{"compound": "In2AlS4", "space_group": "Imma, no. 74", "method": "r²SCAN+rVV10", "net spin moment [μB per atom]": 0.0}